Simulation summary

With r2SCAN+rVV10 with HSE06 band edges, we obtain for the tetragonal GeO2 (100)/cuprite Cu2O (110) heterojunction a band offset VBM(film) − VBM(substrate) of -2.86 eV and a band offset CBM(film) − CBM(substrate) of -1.06 eV.